Simulation summary

When a hafnium-on-calcium substitution (Hf_Ca) (14-fold site) in Ca2CdGe (space group Fmmm, No. 69) (6.25% Hf substitution) is calculated with AM05, the density of states within about 0.4 eV of the Fermi level is 0.455 states/eV per atom.
When the (11-20) facet of WMo2C3 (space group P-6m2, No. 187) (4.3 Å thick film) is calculated with r2SCAN, the surface energy is 3.75 J/m².